Computed values

At the HSE level, a complex of substitutional Si on the Hf site and substitutional Mg on the Hf site in ferroelectric orthorhombic hafnium oxide (charge -1, spin 1/2, about C1 symmetry, nucleus: Hf with 7 O at 2.09 to 2.22 Å, 3.58 Å from the atom with the most spin) (remark: this charge is never the stable one; the electron may be partly the host's own; the isotropic part lacks core polarization) shows an isotropic ¹⁷⁷Hf hyperfine coupling a of -7.43 MHz and an axial ¹⁷⁷Hf hyperfine coupling b (A∥ = a + 2b) of 0.26 MHz.